AlGaI₆Sn (R3)
functional: rVV10
calculated smallest valence-to-conduction band gap at the same k-point: 1.917 eV

BrF₂Na (P6₃/mmc), -0.5% strain applied along the [0001] axis
functional: BEEF-vdW
calculated smallest valence-to-conduction band gap at the same k-point: 1.599 eV

Rb2HfCl6 (P-3m1), on the lattice of Rb2TiCl6
functional: CAM-B3LYP
calculated smallest valence-to-conduction band gap at the same k-point: 8.479 eV

Fr2AgGaF6 (Fm-3m), -0.75% biaxial strain in the (111) plane
functional: HSE03
calculated smallest valence-to-conduction band gap at the same k-point: 4.556 eV
strain energy E_s: 0.447 meV/atom
direction-averaged in-plane stress σ_ip (positive for tension): -0.522 GPa

AlAs₅Ga₂In₂ (I4̄m2), under biaxial strain of +1.6% in the (001) plane, other dimensions fixed
functional: WC
remark: doubtful: the gap is so narrow that the bands may be crossed or inverted
calculated smallest valence-to-conduction band gap at the same k-point: 0.085 eV

Be₂SSe (P4̄m2), at 3 gigapascals
functional: DD-r2SCANH
calculated smallest valence-to-conduction band gap at the same k-point: 4.103 eV

tistarite (O₃Ti₂)
functional: HSE06 hybrid DFT
remark: doubtful
calculated smallest valence-to-conduction band gap at the same k-point: 0.479 eV

CaHfO₃ (R3c)
functional: PBEsol0
calculated smallest valence-to-conduction band gap at the same k-point: 7.139 eV